First-principles data

With GGA-PBEsol, we obtain for Be₂Cd₂HgTe₅ (space group R3m) a bulk modulus of 46 GPa. Calculations on LiLuC (space group F-43m) with PET-OMAD-S+D3(BJ) (machine-learned potential) yield a bulk modulus of 168 GPa. With PET-OMat-S (machine-learned potential), we obtain for Nb2RuCo (space group P4/mmm) a bulk modulus of 199 GPa. Calculations on B₇N₄P₃ (space group I-4m2) with PET-OMAD-S (machine-learned potential) yield a bulk modulus of 250 GPa. Calculations on RbVOBrCl₃ (space group P1) with HSE yield a bulk modulus of 4 GPa. Calculations on CoMn3Ni4 (space group P4/mmm) with GGA-PBEsol (remark: not the ground state) yield a bulk modulus of 217 GPa. With PET-OMAD-S (machine-learned potential), we obtain for BaAlGaTe4 (space group P-42m) a bulk modulus of 24 GPa. With HSE, we obtain for Ta₂Ru₂NiCo₃ (space group C2/m) a bulk modulus of 277 GPa. With PET-OMat-S (machine-learned potential), we obtain for SrPbSO6 (space group P312) a bulk modulus of 88 GPa. Calculations on CoAlSb (space group F-43m) with SevenNet-l3i5 (machine-learned potential) yield a bulk modulus of 120 GPa. With GGA-PBEsol, we obtain for ordered Sc₁.₅Ga₀.₅YN₃ (space group P3m1) a bulk modulus of 148 GPa. Calculations on PbBi₂TiO₆ (space group R3) with GGA-PBEsol yield a bulk modulus of 84 GPa. With SevenNet-l3i5+D3(BJ) (machine-learned potential), we obtain for BiAlSb₂S₆ (space group R3m) a bulk modulus of 42 GPa. With AM05, we obtain for ordered Mg₀.₇₅Hg₀.₂₅O (space group P-6m2) a bulk modulus of 118 GPa. With PET-MAD-S 1.6 (machine-learned potential), we obtain for ordered Ba₀.₇₅Sr₀.₂₅CaSn (space group Pm) a bulk modulus of 30 GPa. Calculations on Rh2Zr3Cd (space group Fmmm) with GGA-PBEsol yield a bulk modulus of 126 GPa.